Formula	Space group	Case	Functional	Remark	Result	experimental value
VSn2Se6	R-3	ultrathin sheet, 2L	HSE06+D3(BJ)	not the ground state; doubtful	mean density of states in a window of roughly ±0.2 eV centred on E_F 0.215 states/eV per atom	-
Mn2Co4Ga2C	I4/mmm	-	PBEsol	-	bulk modulus 212 GPa	-
BeZnS2	Pna21	(100) surface, 15.5 Å film	WC	-	ionisation energy 6.26 eV	-
Cu6Ru6NbIr3	P3m1	-	PET-OMat-S (machine-learned potential)	-	enthalpy of formation 0.09 eV/atom	-
RuCo2Ni2RhAl6	Pmm2	-	r2SCAN	-	mean density of states in a window of roughly ±0.4 eV centred on E_F 0.300 states/eV per atom; spin polarization near the Fermi level 13.37 %; Voigt–Reuss–Hill shear modulus 112.2 GPa; VRH Young's modulus 281.1 GPa; highest spin magnetic moment among all atomic sites 0.976 μB; formation energy referenced to the Pmm2 phases of RuCo2Ni3Al6 and RuCo2Rh3Al6 1.377 meV atom⁻¹	-
La2Rh3Hg	R-3m	-	optB88-vdW	doubtful: it includes the strain energy of another functional's geometry	enthalpy of formation -0.71 eV/atom	-
2H-tungsten diselenide	-	-	rVV10	-	calculated widest band gap in the vicinity of the Fermi level 0.922 eV; calculated gap between the highest occupied and lowest unoccupied levels 0.922 eV	band gap 1.2 eV (indirect)
TaNbRh6Co6Al2	Imm2	-	SOGGA11	-	mean density of states in a window of roughly ±0.4 eV centred on E_F 1.191 states/eV per atom	-
cesium diuranate	C2/m	-	HSE06	-	calculated widest band gap in the vicinity of the Fermi level 3.527 eV; calculated gap between the highest occupied and lowest unoccupied levels 3.527 eV	-
MnPd5Si	P4/mmm	neutral missing Pd atom (v_{Pd}) (11-fold site), 28-atom supercell, elemental reference states	PBEsol	-	defect formation energy 1.85 eV	-
MoPd12	Im-3	neutral Mo-on-Pd antisite (Mo_{Pd}), supercell of 26 atoms	BEEF-vdW	-	mean density of states in a window of roughly ±0.4 eV centred on E_F 1.013 states/eV per atom	-
Ba2RhAgN	P4/mmm	O substituting for N, 1 in 6	BEEF-vdW	-	substitutional energy -2.64 eV	-
Sb2SeTe2	P2/m	ultrathin sheet, 1-layer	r2SCAN+D3(BJ)	-	ionisation energy 5.24 eV	-
Zr2S3Te	C2/m	S-site Br (Br_{S}) (site 2 of 3), 1 out of 18	r2SCAN+D3(BJ)	-	length of lattice vector a 14.16 angstrom; b-axis lattice constant 3.742 angstrom; lattice parameter c 12.95 angstrom; mean dopant-site bond length (CN = 3) 2.844 angstrom; per-atom volume change ΔV/V_0 0.362 %	-
Mn2FePdNi8	Amm2	neutral Fe-on-Ni antisite (Fe_{Ni}) (site 5 of 5), supercell of 24 atoms	PBEsol	-	mean density of states in a window of roughly ±0.4 eV centred on E_F 0.960 states/eV per atom; spin polarization near the Fermi level -4.95 %; net μ_spin per cell 30.64 μB; highest spin magnetic moment among all atomic sites 3.323 μB	-
ScAuAg	-	(110) thin film, ≈7-Å-thick layer	HSE06	-	work function 4.09 eV	-